DFT results

Formula  Symmetry  System  Method  Remark  Result
Si(111)-2×2 with adatoms, otherwise clean  -  reaction F* + H* → HF(g) (recombinative desorption) at an adatom and the nearest rest atom (Ge-F and Ge-H), 1.54 nm² cell  transition-state theory on rev-vdW-DF2//r2SCAN+rVV10  r2SCAN+rVV10 missed its lab check on barriers  lg(k/s⁻¹) at 400 °C 1.0; lg(k/s⁻¹) at 600 °C 3.8; lg(k/s⁻¹) at 800 °C 5.6; lg(k/s⁻¹) at 1000 °C 6.9
monoclinic ZrO2  P21/c  N on O's site next to Nb on Zr's site, in its lowest form at each charge  r2SCAN  the pair may not be bound; its two charges lie on unlike sites or axes; not checked against measurements  (-/2-) double acceptor level above the valence band 4.04 eV; ∂(ε(-1/-2) − E$_{VBM}$)/∂P 27 meV/GPa; d(E$_{C}$ − E$_{T}$)/dp, -1/-2 level -26 meV/GPa
Ga-O bond breaking by H$_{3}$PO$_{4}$(aq) in Ga$_{2}$O$_{3}$ modeled as a Ga(OH)F(H$_{2}$O)-OGa(OH)$_{2}$(H$_{2}$O) cluster  -  3 further explicit waters, etchant at 1 mol/L, a path on which the metal first binds the new group  r2SCAN-D4/SMD//B3LYP-D4  this method missed its lab check; the metal has fewer neighbors than in many solids, so may react far more easily than its film; the metal may hold too few waters; ωB97M-V's barriers on metals are below measured ones; forms with a further bridge, which can be much lower, were left out  Gibbs energy of activation at 25 °C taken as the largest increase from the reactants or any preceding minimum 52.1 kJ/mol; common logarithm of the transition-state theory (TST) rate per bond per second in 1 molar etchant at 25 °C 3.7
ordinary Si-Si bond with an additional hydrogen atom close to the interface between SiO$_{2}$ and Si$_{0.5}$Ge$_{0.5}$(001) coherently strained to Si  -  1.6 Å into the Si0.5Ge0.5 from interface 1  HISS  one site in one model; shallow levels aren't counted; its depth differs with its charge  stable charge state at the VBM of Si$_{0.5}$Ge$_{0.5}$ 1 e; stable charge state at the CBM of Si$_{0.5}$Ge$_{0.5}$ -1 e
ordered Hf$_{0.5}$Zr$_{0.5}$O$_{2}$  P-1, triclinic  Ba replacing Hf, an ordered alloy  DD-RSH-CAM  -  (0/2-) transition level above the valence band 2.30 eV; (0/2-) transition level below the conduction band 4.23 eV
Ru(0001) with no preadsorbed species  -  band of the antisymmetric In-C stretch of CH3 bonded to In (one mode per cell) at the reacting site after the step InMe3 → InMe2* + Me*, 1.0 nm² cell  r2SCAN+rVV10  such values missed their lab check in r2SCAN+rVV10; the product may have lower forms  harmonic normal-mode frequency 470 1/cm; harmonic vibrational frequency upon H-to-D isotopic substitution 432 1/cm
GaAlAs2 (P-4m2) with C on 3.12% of the As sites (6.8×10²⁰ cm⁻³)  -  ordered alloy, periodic array of neutral dopants, at the undoped r2SCAN lattice, no spin-orbit coupling  r2SCAN  the same calculation in HSE06 missed its lab check  computed Δ(E$_{C}$ − E$_{V}$) on doping for the host-like band edges -0.031 eV
hydroxylated α-Al$_{2}$O$_{3}$(0001) with a bridging OH density of 15.3 nm⁻²  -  band of the bend of OH bonded to two Al (the 2nd highest in wavenumber of 3 such; 5 modes per cell) at the reacting site after the step O-H* + (O)2MoF4* → (O)3MoF3* + HF (earlier: MoF6 binds at O-H and loses F as HF, then the grafted group loses F as HF to another O-H), 1.4 nm² cell  PBEsol  not checked against measurements; the product may have lower forms; rough, from few k-points  per-cell infrared absorption intensity summed over x and y in the surface plane 860 km/mol
TS2 for Zr–O cleavage in Zr(OH)$_{3}$-OZr(OH)$_{3}$ (ZrO$_{2}$ cluster model) by HF + H$_{3}$O⁺ in water  -  3 further explicit waters, etchant at 1 mol/L, its parts already together, a path on which the metal first binds the new group; at this point: 2 H transfers  ωB97M-V/SMD//B3LYP-D4  -  Wiberg bond index (WBI) for the Zr-O bond to the departing group 0.85; intrinsic atomic orbital (IAO) charge on the Zr center 1.77 e; leaving-oxygen IAO charge -0.84 e
short-circuited TaN(111)/Hf$_{0.5}$Zr$_{0.5}$O$_{2}$(001)/TaN(111) capacitor with a polar Pca2_1 film and Ta-terminated electrodes  -  8 cation planes thick, ordered alloy, rock-salt TaN strained to fit the film, abrupt single-domain model, polarization counted from cubic fluorite, with 1/2 O added and 1/2 H added for each outermost cation at its top interface, polarized toward the top interface, planes counted from the interface that the polarization points away from  r2SCAN+rVV10  not checked against measurements; an electrode reconstructed  Bader charge averaged over the cations in cation plane 7 2.66 e; Bader charge averaged over the cations in cation plane 8 2.48 e
In-Ga-Zn oxide (amorphous, 1:2:1 metal atomic ratio)  -  Zn atom (bonded to 4 O; 3.20 Å from the defect) at an O vacancy holding one H (charge +1; as H on metal; the missing O was bonded to 2 Ga and 1 Zn; nearest metals Ga at 1.7 Å, Zn at 2.2 Å, Ga at 2.9 Å, Ga at 3.0 Å and Zn at 3.3 Å)  LAK on r2SCAN geometries  such values missed their lab check; a learned potential made the glass; includes a lasting rearrangement of the glass  C_Q (e²qQ/h) of ⁶⁷Zn -29.2 MHz
CoSi  P2$_{1}$3, cubic  V_Co–He complex, He next to 7 Si and 6 Co, including the vacancy's formation, He taken from He gas, removed Co referred to the pure element  RPBE on rescaled r2SCAN geometries  not checked against measurements  heat of solution without zero-point correction 3.59 eV; solution energy E$_{sol}$ with r²SCAN ZPE 3.71 eV
[Ba(H$_{2}$O)$_{9}$]²⁺(aq)  -  tricapped trigonal prismatic, singlet  ωB97M-V/SMD//B3LYP-D4 with 12 explicit outer waters  -  average summed intrinsic atomic orbital charge of the outer-sphere waters 0.46 e
hydroxylated monoclinic HfO$_{2}$(-111) surface (2.3 terminal OH/nm², 2.3 bridging OH/nm²)  -  O atom (in C5CrO5; bonded to C; O-C 1.15 Å) of the adsorbed product of the step Cr(CO)6 → Cr(CO)5* + CO, coverage 0.76 per nm²  r2SCAN ΔSCF on r2SCAN+rVV10 geometries  not checked against measurements; the product may have lower forms; less sure, as electrons probably drifted into a level that the hole pulls down  O 1s XPS chemical shift referenced to the O atom bonded to C in the free Cr(CO)$_{6}$ molecule -1.81 eV; final-state contribution to the O 1s core-level shift relative to O bonded to C in gas-phase Cr(CO)$_{6}$ -0.94 eV
reaction Pt(CH2CHCH2)2* → Pt(CH2CHCH2)(CH2CHCH)* + H* on Si-terminated PtSi(011) (axes b < a < c) precovered with 3.8 CH3 per nm²  -  1.58 nm² cell  r2SCAN+rVV10//rev-vdW-DF2  the same calculation in rev-vdW-DF2 missed its lab check on clean surfaces' barriers; the layer rearranges into a higher form than its reference, and a lower one may exist; the barrier may be too high, as the path starts above the reactants' lowest state; the barrier may be too low, as DFT didn't follow the whole path  E$_{a}$ from the adsorbed reactant 1.43 eV
reduced-density amorphous InGaZnO$_{4}$ (ρ = 5.24 g cm⁻³)  -  O atom (neighbours Ga at 1.84 Å (which has 4 O), Zn at 1.94 Å (4 O), In at 2.05 Å (3 O); 3.66 Å from the defect) at an O vacancy holding one H (charge 0; as H on metal; the missing O was bonded to 2 In and 2 Zn; nearest metals Zn at 1.8 Å, Zn at 2.0 Å, Ga at 3.3 Å, In at 3.3 Å and In at 3.4 Å)  HSE06 on r2SCAN geometries  not checked against measurements; a learned potential made the glass; it may ionize in a larger cell; this form is never the stable one in HSE06  contact hyperfine parameter for O-17 -83.0 MHz; ¹⁷O HFC tensor principal value of least magnitude -66.0 MHz; intermediate-magnitude ¹⁷O A-tensor principal component -66.0 MHz; ¹⁷O hyperfine coupling A$_{zz}$ (largest-magnitude principal value) -117 MHz